Mo(110)-(2×1) with 0.5 ML of O in threefold hollow sites, surface Mo atom (bonded to H, O and 10 Mo; 1.2 Å below the adsorbate-free surface's top heavy atom; one of 2 alike) beside reacted SiHMe3 (split into C3H9Si (on O) and H (on Mo)), adsorbed at an areal density of 0.89/nm² by r2SCAN on r2SCAN+rVV10 geometries (remark: other products may be lower) → ground-state q$_{Bader}$(Mo) 0.33 e, final-state Bader charge of Mo, including the core-hole charge -0.11 e, difference between the highest and lowest initial-state Mo 3d5/2 shifts of like atoms 0.19 eV